DFT results

Within r²SCAN+rVV10 on rev-vdW-DF2 geometries, an ordered monolayer of the sulfonic acid C18H38O3S (R-SO3H → RSO3* + H*, R = octadecyl, H* on a surface anion) on α-Al2O3 (surface orientation (0001), no adsorbates) (5.11 molecules/nm², 1 per cell) (remark: this kind of calculation missed its lab check; such changes were mostly too negative) is found to have a coating-induced vacuum level shift without band bending of -1.98 eV. Within rev-vdW-DF2, an ordered monolayer of the aminosilane C15H35NSi (O-H* + R-SiMe2(NMe2) → O-SiMe2R* + HNMe2, R = undecyl) on β-Si3N4(0001) substrate with 6.0 OH sites/nm² and 6.0 NH sites/nm² (2 molecules/nm², 1 per cell) (remark: this kind of calculation missed its lab check; such changes were mostly too negative) is found to have a coating-induced vacuum level shift without band bending of -1.02 eV. An ordered monolayer of the phosphonic acid C11H23O3P (R-PO(OH)2 → RPO3H* + ½ H2, R = undec-10-enyl) on clean molybdenum (110) surface (4.09 molecules/nm², 2 per cell) was studied in r²SCAN+rVV10 on rev-vdW-DF2 geometries (remark: this kind of calculation missed its lab check; such changes were mostly too negative), where its work function change upon coating equals -2.36 eV. Within optB88-vdW on rev-vdW-DF2 geometries, an ordered monolayer of the thiol C10H5F17S (R-SH → RS* + H*, R = 1H,1H,2H,2H-perfluorodecyl, H* on a surface anion) on bare monoclinic HfO2(001) (1.9 molecules per nm², 1 per cell) (remark: this kind of calculation missed its lab check; such changes were mostly too negative) is found to have a coating-induced vacuum level shift without band bending of -0.29 eV. Within rev-vdW-DF2, an ordered monolayer of the carboxylic acid C13H26O2 (R-COOH → RCOO* + ½ H2, R = dodecyl) on clean tantalum (110) surface (3.72 molecules/nm², 2 per cell) (remark: this kind of calculation missed its lab check; such changes were mostly too negative; a carboxylate has bent over, and binds through its carbon too) is found to have a work function change upon coating of -1.37 eV. Within optB88-vdW on rev-vdW-DF2 geometries, an ordered monolayer of the carboxylic acid C5H10O2 (R-COOH → RCOO* + ½ H2, R = butyl) on clean copper (111) surface (4.55 molecules/nm², 1 per cell) (remark: this kind of calculation missed its lab check; such changes were mostly too negative; noisy by about 0.05 eV) is found to have a work function change upon coating of -1.07 eV. Within r²SCAN+rVV10 on rev-vdW-DF2 geometries, an ordered monolayer of the thiol C10H5F17S (R-SH → RS* + H*, R = 1H,1H,2H,2H-perfluorodecyl, H* on a surface anion) on pristine (001) facet of monoclinic-phase WO3 (1.84 molecules/nm², 1 per cell) (remark: this kind of calculation missed its lab check; such changes were mostly too negative; protons moved, so the layer isn't quite the equation's product) is found to have a coating-induced vacuum level shift without band bending of -0.51 eV. An ordered monolayer of the thiol C11H22S (R-SH → RS* + ½ H2, R = undec-10-enyl) on clean ruthenium (0001) surface (5.29 molecules/nm², 1 per cell) was studied in r²SCAN+rVV10 on rev-vdW-DF2 geometries (remark: this kind of calculation missed its lab check; such changes were mostly too negative), where its work function change upon coating equals -2.03 eV. An ordered monolayer of the carboxylic acid C13H26O2 (R-COOH → RCOO* + ½ H2, R = dodecyl) on bare W(110) (3.54 molecules per nm², 1 per cell) was studied in BEEF-vdW on rev-vdW-DF2 geometries (remark: this kind of calculation missed its lab check; such changes were mostly too negative; a carboxylate has bent over, and binds through its carbon too; a packing with broken molecules is lower, so the layer may not last), where its work function change upon coating equals -0.96 eV. An ordered monolayer of the carboxylic acid C9H18O2 (R-COOH → RCOO* + ½ H2, R = octyl) on pristine TiN(100) (3.2 molecules/nm², 2 per cell) was studied in BEEF-vdW on rev-vdW-DF2 geometries (remark: this kind of calculation missed its lab check; such changes were mostly too negative), where its work function change upon coating equals 0.28 eV. An ordered monolayer of the thiol C7H8S (R-SH → RS* + ½ H2, R = benzyl) on clean gold (111) surface (4.58 molecules/nm², 2 per cell) was studied in optB88-vdW on rev-vdW-DF2 geometries (remark: this kind of calculation missed its lab check; without the metal adatoms that real thiolates bind; such changes were mostly too negative; noisy by about 0.05 eV; without the herringbone reconstruction), where its work function change upon coating equals -1.43 eV. Within rev-vdW-DF2, an ordered monolayer of the phosphonic acid C4H11O3P (R-PO(OH)2 → RPO3H* + H*, R = butyl, H* on a surface anion) on adsorbate-free anatase TiO2(101) (5.17 molecules/nm², 2 per cell) (remark: this kind of calculation missed its lab check; such changes were mostly too negative; protons moved, so the layer isn't quite the equation's product) is found to have a coating-induced vacuum level shift without band bending of -1.51 eV.